Calculated properties

DFT (PBE) predicts that monoclinic ordered Li2Ga2AlSn0.5Ge0.5 in Cm, monoclinic (remark: doubtful: it includes the strain energy of another functional's geometry) has an enthalpy of mixing ΔH_mix from the P1 end members Li2Ga2AlGe and Li2Ga2AlSn of 3.136 meV/atom.